GAM gives the (110) surface of BaInP (P4/nmm) (9.6 Å film) a density of states within about 0.2 eV of the Fermi level of 0.272 states/eV per atom.